Simulation summary

Q: What does GGA-PBEsol give for Cr3In2 (R-3m, rhombohedral)?
A: The calculated E_gap is 0.00 eV.

Q: What does HSE03 give for BaSrZr2O6 (Amm2, orthorhombic)?
A: The calculated E_gap is 4.51 eV.

Q: What does SCAN give for Ga2AlSb3 (Cc, monoclinic)?
A: The calculated E_gap is 0.56 eV.

Q: What does PBE0@PBE give for α-aluminium fluoride (at 2 GPa)?
A: The calculated E_gap is 11.01 eV.
As measured, AlF3 (R-3c) at ambient pressure has a band gap of 11.0 eV (approximate value).

Q: What does HSE06@PBE give for K5SeCl3 (P-62m, hexagonal)?
A: The calculated E_gap is 1.66 eV.

Q: What does GGA-PBEsol give for CaMg2Bi2 (P-3m1, trigonal) (+3% axial strain along [0001] at fixed cross-section)?
A: The calculated E_gap is 0.55 eV.

Task: estimate the GGA-PBE result for Mg4CdSe5 (R3m).
Answer: calculated E_gap 1.63 eV

Q: What does GGA-PBEsol give for Co4OsN4 (P-43m, cubic) (constrained to the Mg4OsN4 lattice)?
A: The calculated E_gap is 0.00 eV.